We ran HSE on HfInF7 (Amm2) and found that its computed minimum direct band gap is 7.28 eV.